First-principles data

r²SCAN+rVV10 gives the 5-cation-layer free-standing R3 HfO<sub>2</sub>(111) slab (indexed on a 5.1 × 5.1 × 5.1 Å cell, with 2 × (O replaced by NH) on each face per 44 Å² cell, faces named by its polarization as cut) (remark: not checked against measurements; the film left that phase as it relaxed, and what it became depends on the search) an ECoN in cation layer 1 (numbered from the positive face of the polarization) of 6.4, an ECoN in cation layer 2 (numbered from the positive face of the polarization) of 7.2, an ECoN in cation layer 3 (numbered from the positive face of the polarization) of 7.0, an ECoN in cation layer 4 (numbered from the positive face of the polarization) of 7.2 and an ECoN in cation layer 5 (numbered from the positive face of the polarization) of 6.4.

r²SCAN+rVV10 predicts that a free-standing (010) film of 6 cation layers cut from polar orthorhombic (Pca21) Hf0.5Zr0.5O2 (polar axis c, Hf and Zr in alternate planes, 1×2 cell, bare) (remark: not checked against measurements; it may have no barrier to the lower form; only metastable) has an effective coordination number in cation layer 1, counted from the surface with the higher vacuum level of 5.1, an effective coordination number in cation layer 2, counted from the surface with the higher vacuum level of 6.5, an effective coordination number in cation layer 3, counted from the surface with the higher vacuum level of 6.8, an effective coordination number in cation layer 4, counted from the surface with the higher vacuum level of 6.7, an effective coordination number in cation layer 5, counted from the surface with the higher vacuum level of 6.8 and an effective coordination number in cation layer 6, counted from the surface with the higher vacuum level of 5.4.

r²SCAN+rVV10 predicts that a freestanding (-201)-oriented film of θ-phase Al<sub>2</sub>O<sub>3</sub> (C2/m, 6 cation layers thick) (orientation referred to a 11.8 Å × 2.9 Å × 5.6 Å cell, 2×1 periodic cell, after adsorption of 2 H<sub>2</sub>O per 41 Å² on each face) (remark: not checked against measurements) has an effective coordination number in cation layer 1 from the surface, averaged over both faces of 4.9, an effective coordination number in cation layer 2 from the surface, averaged over both faces of 4.8 and an effective coordination number in cation layer 3 from the surface, averaged over both faces of 4.9.